| compound | space group | functional | shear modulus [GPa] | Young's modulus [GPa] |
|---|---|---|---|---|
| Ag2GaBSe4 | I-4, tetragonal | DFT-r2SCAN | 15 | 42 |
| FeOsO4 | I41md | r²SCAN+U | 94 | 248 |
| SrRh2O4 | P2/c, monoclinic | DFT-r2SCAN | 44 | 119 |
| LuCu2ScS4 | P3m1, trigonal | DFT-r2SCAN | 40 | 104 |
| CaP2N4 | P21 | DFT-r2SCAN | 105 | 254 |
| Ni5Be4Si4 | P-43m, cubic | DFT-r2SCAN | 59 | 159 |
| TbYSe2 | R-3m, rhombohedral | DFT-r2SCAN | 35 | 91 |
| BiAsO4 | P2_1/m, monoclinic | r²SCAN+rVV10 | 31 | 79 |
| ordered Sn0.75Ge0.25Se | Pm, monoclinic | r²SCAN+rVV10 | 20 | 49 |
| BaBi8O | P-3m1, trigonal | DFT-r2SCAN | 13 | 33 |
| Y7Cu2P3S5 | P3m1, trigonal | DFT-r2SCAN | 51 | 129 |
| Os2IrB6 | Cmcm, orthorhombic | DFT-r2SCAN | 134 | 352 |